Calculated properties

We ran r²SCAN on Si on Hf's site near the interface of HfO2 on Si(001) (2.9 Å into amorphous HfO₂ from interface 2, the lower (001) face of Si against HfO₂, site bonded to 6 O) (remark: one site in one model; shallow levels aren't counted; includes a wider rearrangement of the stack) and found that its Fermi-level-independent charge state within the band gap of Si is 0.00 e.
We ran HISS on an N dangling bond (backed by two Si) with O in place of the N near the interface of nitrided SiO2 on Si(110) (in the silicon, 0.2 Å away from interface 2) (remark: one site in one model; shallow levels aren't counted) and found that its Fermi-level-independent charge state within the band gap of Si is 0.00 e.
When a Si dangling bond (backed by two Si and one O) with added F near the interface of Al-doped HfO2/SiO2 on Si(001) (depth 0.5 Å in the Si, lower (001) face against SiO₂, interface 4) is calculated with HISS (remark: one site in one model; shallow levels aren't counted; a lower structure may be missing), the Fermi-level-independent charge state within the band gap of Si is 0.00 e.
We ran HSE on substitutional B on the Si site with added H near the Si₄O₅N₂/Si(001) interface (in the silicon, 3.5 Å away from interface 1) (remark: one site in one model; shallow levels aren't counted) and found that its Fermi-level-independent charge state within the band gap of Si is 0.00 e.